Calculated properties

* gaseous Mo(iPr)Cl5, name: pentachloro(isopropyl)molybdenum: binary-encounter-Bethe (BEB) theory on Hartree-Fock orbitals with an ωB97M-V threshold (remark: not checked against measurements; Hartree-Fock's electronic state may differ from DFT's) kiz (Maxwellian, Te = 2 eV) 4.7e-16 m³/s, kiz (Maxwellian, Te = 3 eV) 4.4e-15 m³/s, kiz (Maxwellian, Te = 5 eV) 3.2e-14 m³/s, kiz (Maxwellian, Te = 10 eV) 1.8e-13 m³/s
* gaseous IrH(PF3)3, name: hydridotris(trifluorophosphine)iridium: binary-encounter-Bethe (BEB) theory on Hartree-Fock orbitals with an ωB97M-V threshold (remark: not checked against measurements; Hartree-Fock's electronic state may differ from DFT's) kiz (Maxwellian, Te = 2 eV) 3.3e-16 m³/s, kiz (Maxwellian, Te = 3 eV) 2.5e-15 m³/s, kiz (Maxwellian, Te = 5 eV) 1.7e-14 m³/s, kiz (Maxwellian, Te = 10 eV) 1e-13 m³/s
* gaseous V(OH), name: hydroxovanadium: binary-encounter-Bethe (BEB) theory on Hartree-Fock orbitals with an ωB97M-V threshold (remark: not checked against measurements; Hartree-Fock's electronic state may differ from DFT's) kiz (Maxwellian, Te = 2 eV) 8.7e-16 m³/s, kiz (Maxwellian, Te = 3 eV) 3.9e-15 m³/s, kiz (Maxwellian, Te = 5 eV) 1.5e-14 m³/s, kiz (Maxwellian, Te = 10 eV) 5.5e-14 m³/s
* gaseous AsH2(SiMe3), name: (trimethylsilyl)arsine: binary-encounter-Bethe (BEB) theory on Hartree-Fock orbitals with an ωB97M-V threshold (remark: not checked against measurements) kiz (Maxwellian, Te = 2 eV) 5.4e-16 m³/s, kiz (Maxwellian, Te = 3 eV) 4.1e-15 m³/s, kiz (Maxwellian, Te = 5 eV) 2.5e-14 m³/s, kiz (Maxwellian, Te = 10 eV) 1.2e-13 m³/s